Computed values

Calculations on LaYSc2 (Cmmm) with r2SCAN yield a resistivity–mean free path product along the worst axis of 18.0 ×10⁻¹⁶ Ω m².
Calculations on Ca6AsP2Cl3 (C2/m) with r²SCAN+rVV10 yield a distance to the convex hull of 23 meV/atom, a crystal binding energy relative to isolated atoms of 4.24 eV atom⁻¹ and a mass per unit volume of 2.63 g/cm3.
With r²SCAN shifted to the HSE06 gap, we obtain for tetragonal MgSeO₄ (magnesium selenate) (I-4, #82) a refractive index perpendicular to the c axis at 589 nm of 1.51 and a refractive index for 589 nm light polarised parallel to the c-axis of 1.49.
With r²SCAN with spin–orbit coupling, we obtain for orthorhombic ordered Cs₀.₄Na₀.₆Cl (Immm, #71) a valence-band spin-splitting energy of 0.00 meV, a linear-in-k valence-band spin-splitting parameter of 0.00 eV Å, a conduction-band spin splitting Δc of 0.00 meV and a k-linear conduction-band spin-splitting coefficient of 0.00 eV Å.
Calculations on monoclinic CsTiBr₄ (C2/c, #15) with r²SCAN+U+rVV10 yield a calculated energy gap of 2.05 eV.
With r2SCAN, we obtain for rhombohedral Li₄CdO₃ (R-3m, #166) a mn* parallel to the (001) plane of 0.57 m0 and a c-axis electron effective mass of 0.85 m0.
With r2SCAN, we obtain for NdPdSb2 (P4/nmm) a resistivity–mean free path product along the worst axis of 44.1 ×10⁻¹⁶ Ω m².
Calculations on tetragonal DyRu₂P₂ (I4/mmm, #139) with r2SCAN yield a Dy 5d PDOS per atom integrated over occupied states of 2.2, a normalized first moment of the occupied Dy 5d projected density of states about EF of -3.41 eV, a Ru 4d PDOS per atom integrated over occupied states of 7.4, a normalized first moment of the occupied Ru 4d projected density of states about EF of -3.29 eV, a P 3p PDOS per atom integrated over occupied states of 3.4 and a normalized first moment of the occupied P 3p projected density of states about EF of -5.57 eV.
Calculations on rhombohedral BaSr₄Al₉ (R-3m, #166) with r2SCAN yield a spectral reflectance R(λ) at 450 nm of 56 %, a spectral reflectance R(λ) at 550 nm of 57 %, a spectral reflectance R(λ) at 633 nm of 53 % and a spectral reflectance R(λ) at 650 nm of 53 %.
With r²SCAN+rVV10, we obtain for monoclinic KBiHgS₃ (P2₁/m, #11) an effective mass of electrons of 0.51 m0.
With r2SCAN, we obtain for the 193Ir Mössbauer spectrum of V12IrGe3 (Pmmm) a chemical isomer shift of Ir relative to iridium metal of 2.55 mm/s.
With r2SCAN, we obtain for monoclinic RbO₃ (rubidium ozonide) (P2₁, #4) a second-order elastic constant C11 of 33.5 GPa, a second-order elastic constant C12 of 11.1 GPa, a second-order elastic constant C13 of 16.7 GPa, a second-order elastic constant C22 of 27.4 GPa, a second-order elastic constant C23 of 15.9 GPa and a second-order elastic constant C33 of 35.1 GPa.
Calculations on orthorhombic Ba₅Cd₂Sb₅F (Cmcm, #63) with r²SCAN+rVV10 yield a volume-normalized absorption cross section of a small nanosphere in water (400–700 nm) of 7.6 μm²/μm³ and a volume-normalized absorption cross section of a small nanosphere in water (700–1350 nm) of 1.0 μm²/μm³.
Calculations on monoclinic Cu₂Te₃ (C2/m, #12) with r²SCAN+rVV10 yield an average volume per atom of 22.9 Å^3/atom.
Calculations on monoclinic KNa₂PO₂S₂ (C2, #5) with r2SCAN yield an E_form of -1.74 eV atom⁻¹.
With r2SCAN, we obtain for rhombohedral Rb₂SrAg₂H₆ (R-3m, #166) a distance to the convex hull of 50 meV/atom, a crystal binding energy relative to isolated atoms of 2.32 eV atom⁻¹ and a mass per unit volume of 3.74 g/cm3.
Calculations on orthorhombic Sr₃PdP₄ (Immm, #71) with r2SCAN yield a density of states at the Fermi level of 0.19 per eV per atom.
With r2SCAN, we obtain for orthorhombic Co₂Ni₅Ir (Immm, #71) a Co 3d partial density of states at the Fermi level per eV per Co atom of 0.98, a Ni 3d partial density of states at the Fermi level per eV per Ni atom of 1.01 and an Ir 5d partial density of states at the Fermi level per eV per Ir atom of 1.22.
Calculations on tetragonal Y₅GaSe₄ (I4/m, #87) with r2SCAN yield a B0 of 75 GPa.
Calculations on trigonal KAlVBr₆ (P-31c, #163) with r²SCAN+U+rVV10 yield an average volume per atom of 30.3 Å^3/atom.
Calculations on monoclinic Nb₂Pd₃Pt₄ (C2/m, #12) with r2SCAN yield a calculated energy gap of 0.00 eV.
Calculations on orthorhombic LaCoAl₄ (Cmcm, #63) with r2SCAN yield an ε2^inter(0.5 eV) of 50, an ε2^inter(0.75 eV) of 48, an ε2^inter(1 eV) of 40, an ε2^inter(1.25 eV) of 29, an ε2^inter(1.5 eV) of 24 and an ε2^inter(2 eV) of 22.
Calculations on monoclinic V₉Cr₃B₈ (P2/m, #10) with r2SCAN yield a total magnetic moment per atom of 0.02 μ_B/atom.
Calculations on monoclinic Mn₉Fe₄O₂₄ (Cm, #8) with r²SCAN+U yield a Bader partial charge averaged over Mn sites of 1.98 e, a Bader partial charge averaged over Fe sites of 1.89 e and a Bader partial charge averaged over O sites of -1.06 e.
With r²SCAN+rVV10, we obtain for rhombohedral MgSO₃·6H₂O (R3, #146) an n-type DOS effective mass of 0.90 m0, an electron effective density of states (Nc) at 300 K of 2.1e+19 cm⁻³, an energy separation between the two lowest conduction bands of 1.21 eV, a hole effective mass mh* of 18 m0, a mh* (DOS) of 13 m0 and a 300 K effective density of valence-band states NV of 1.2e+21 cm⁻³.
With r²SCAN+U, we obtain for monoclinic La₅W₂O₁₂ (C2/m, #12) a rate of change of the band gap with pressure of -2.0 meV/GPa, a calculated hydrostatic deformation potential of the gap (dE_g/dlnV) of 0.31 eV, a calculated slope of the minimum direct gap vs. ln(V/V0) of 0.31 eV, a slope of ln(magnetic moment) vs. ln(volume) of 0.09 and a B of 150 GPa.
Calculations on Nb2RhAu (P4/mmm) with r2SCAN yield a shear modulus μ of 97.7 GPa, a Young's modulus (Y) of 255 GPa, a Poisson's ratio of 0.31, a mass per unit volume of 12.4 g/cm3, a B of 219 GPa and a universal anisotropic index of 1.7.
Calculations on Mg5Pd2Sn2 (Cmce) with r2SCAN yield an average volume per atom of 20.9 Å^3/atom.
Calculations on hexagonal Mg₂Cu₃P (P6₃/mmc, #194) with r2SCAN yield a principal component of the electric field gradient at the magnesium site of -1.40 ×10²¹ V/m², an EFG asymmetry parameter η at the Mg site of 0.00, a Mg quadrupolar coupling constant CQ (absolute value) of 6.74 MHz, a highest nuclear quadrupole resonance frequency of magnesium of 2.02 MHz, a principal component of the electric field gradient at the copper site of -2.43 ×10²¹ V/m² and an EFG asymmetry parameter η at the Cu site of 0.91.
Calculations on cubic Hf₂CoIr (Fm-3m, #225) with r2SCAN yield a density of states at the Fermi level of 0.29 per eV per atom.
With r²SCAN+rVV10, we obtain for tetragonal La₂Sc₂Bi₂P (I4/mmm, #139) a Fermi-level density of states g(EF) in the presence of SOC of 0.79 per eV per atom.
Calculations on orthorhombic Rb₂Ag₂ZrSe₄ (C222, #21) with r²SCAN+rVV10 shifted to the HSE06 gap yield a static index of refraction (electronic only) of 2.31, an electronic dielectric constant of 5.32, a refractive index at 589 nm of 2.47, a birefringence in the long-wavelength limit of 0.029, a birefringence at 589 nm of 0.025 and a Vd of 9.3.